Crystal & Symmetry & Functional & Density of states N(E) averaged over approximately E$_F$ ± 0.2 eV [states/eV per atom] \\
\hline
LiBC5 & Amm2 & GGA-PBE & 0.022 \\